## hydrogen-terminated silicon (111) with one hydrogen atom on every surface atom, band of the symmetric C-H stretch of CH3 bonded to C (3 modes per cell) at the reacting site after the step Si-H* + Hf(NEtMe)4 → Si-Hf(NEtMe)3* + HNEtMe, 1.2 nm² surface cell
DFT-PBEsol results
remark: the product may have lower forms
harmonic band position averaged over modes with intensities as weights: 2947 cm^-1

## beta-silicon nitride [P6_3/m, #176], nitrogen-on-silicon antisite (N_Si), charge 0, C1 symmetry, local vibrational mode: the 3rd highest of 3 found about its light atoms, mainly a stretch of N-N, in a phonon gap
DFT-r2SCAN results
remark: its lab check passed, but had no case like this; further local modes may be missing; may lie within the host's longitudinal optical band
harmonic wavenumber ν̃: 762 cm^-1
harmonic wavenumber after ¹⁴N → ¹⁵N isotopic substitution at the defect N atom: 758 cm^-1

## SiO2 (amorphous, surface OH: 4.1 nm⁻²), band of the C-H stretch of CH bonded to two C and Hf (5 modes per cell) at the reacting site before the step O-H* + O-Hf(C5H5)(NMe2)2* → (O)2Hf(C5H5)(NMe2)* + HNMe2 (earlier: HfCp(NMe2)3 binds at O-H and loses NMe2 as HNMe2), 1.5 nm² surface cell
r2SCAN+rVV10 results
remark: such values missed their lab check in r2SCAN+rVV10; one small patch, and a learned potential made the glass
harmonic band position averaged over modes with intensities as weights: 3226 cm^-1
Morse estimate of the anharmonic vibrational wave number: 3102 cm^-1
ν̃_harm with H replaced by ²H: 2395 cm^-1

## m-hafnium oxide, hafnium-site niobium paired with hydrogen in an interstitial position (Nb_Hf–H_i), charge 0, C1 symmetry, local vibrational mode: the 2nd highest of 3
RPBE at r2SCAN's lattice results
harmonic wavenumber ν̃: 1206 cm^-1